[PBE+D3(BJ)] indium monotelluride, isolated sheet, two layers, turned 180°, Te over Te: a-axis length = 4.291 angstrom, mean nearest-neighbour distance = 2.815 angstrom, out-of-plane distance between the outermost atoms = 15.23 angstrom, distance between the centres of the two layers = 9.634 angstrom
[optB88-vdW] Ni7Sn4 in P-6m2 (remark: doubtful: it includes the strain energy of another functional's geometry): formation energy per atom = -0.17 eV/atom
[GGA-PBE] ordered ZnSe0.25S0.25Te0.5 in P3m1, 1 + 1 superlattice: density ρ = 5.113 g/cm³, mean nearest-neighbour distance = 2.486 angstrom, a-axis length = 4.154 angstrom, lattice parameter c = 13.64 angstrom, mean Se–neighbor distance (4 nearest neighbors) = 2.511 angstrom, mean S–neighbor distance (4 nearest neighbors) = 2.453 angstrom
[DFT-LDA] ordered In0.5Ga0.5Se, isolated sheet, two layers, parallel, Se over a hollow: adhesion energy between the two layers = 0.155 J/m^2
[r²SCAN] ZrSeTe, sheet (remark: doubtful): EA = 5.19 eV
[MACE-MPA-0+D3(BJ) (machine-learned potential)] AlGaAs2 in P3m1, 1 + 1 superlattice: average volume per atom = 23.0 Å³/atom
[PET-MAD-S 1.6 (machine-learned potential)] Al3PAsSb in Cm: average volume per atom = 24.1 Å³/atom
[r²SCAN] ordered In0.5Ga0.5P0.5As0.5 in Pmm2, 1 + 1 superlattice: density ρ = 4.988 g/cm³, mean nearest-neighbour distance = 2.458 angstrom, a-axis length = 4.065 angstrom, lattice parameter b = 4.091 angstrom, lattice parameter c = 5.815 angstrom, mean In–neighbor distance (4 nearest neighbors) = 2.576 angstrom
[MACE-MPA-0 (machine-learned potential)] Pb3CdTe4 in C2/m: formation energy per atom = -0.40 eV/atom
[GGA-PBE] TaVC2 in P-6m2: formation energy per atom = -0.14 eV/atom
[GGA-PBE] ordered CoNiSi0.5Ge1.5 in Pm, 1 + 1 superlattice: density ρ = 7.623 g/cm³, mean nearest-neighbour distance = 2.325 angstrom, a-axis length = 5.328 angstrom, lattice parameter b = 3.315 angstrom, lattice parameter c = 5.935 angstrom, ∠(a, c) of the conventional cell = 90.11 deg
[SCAN] ordered Hf0.5Ti0.5VCN in P4/mmm, 2 + 2 superlattice (remark: doubtful: it includes the strain energy of another functional's geometry): formation energy per atom = -1.08 eV/atom
[LDA (VWN)] iridium oxide, isolated sheet: electronic DOS in a window of about ±0.2 eV centered on the Fermi energy = 0.856 states/eV per atom
[HSEsol] GaTe, sheet: VBM depth below vacuum = 5.80 eV
[HSE] CdCl2, sheet, two layers, turned 180°, Cl over Cl: calculated bandgap = 5.23 eV
[SCAN] CaSnF2I2 in P4mm (remark: doubtful: it includes the strain energy of another functional's geometry): formation energy per atom = -2.28 eV/atom
[GGA-PBE] BaSrZrSnO6 in Pmmm, 1 + 1 superlattice: calculated bandgap = 3.15 eV
[GFN1-xTB (tight binding)] ordered In0.5Al0.25Ga0.25P in Pm, 1 + 1 superlattice: average volume per atom = 23.9 Å³/atom
[rev-vdW-DF2] TiReS2Se2 in P3m1: electronic DOS in a window of about ±0.4 eV centered on the Fermi energy = 0.668 states/eV per atom, spin polarization near the Fermi level = 5.76 %, max. atomic spin moment ms = 0.199 Bohr magnetons
[r²SCAN] WVS2Te2 in P3m1: magnetization M = 0.15 μ_B/atom
[rSCAN] CoNiSi2Ge2 in P4mm, 1 + 1 superlattice: electronic DOS in a window of about ±0.4 eV centered on the Fermi energy = 0.210 states/eV per atom
[GGA-PBE] NiBr2, sheet, two layers, turned 180°, Br over Br: VBM depth below vacuum = 5.89 eV
[PET-OMat-S (machine-learned potential)] HfTiCN in P3m1: average volume per atom = 11.1 Å³/atom
[HSE] Zn2PBr, isolated sheet, two layers, turned 180°, Br over P: calculated bandgap = 1.03 eV